Simulation summary

- Zr3Bi2Te in Cmcm, orthorhombic, (010) facet: r2SCAN WF 3.9 eV
- Zr4ZnSi in P4/mcc, (211) surface: r2SCAN WF 4.0 eV
- Pd12SnBi3 in P4/mmm, tetragonal, (112) facet: r2SCAN WF 4.4 eV
- ZrZn2Sn in P4/mmm, tetragonal, (221) facet: r2SCAN WF 4.1 eV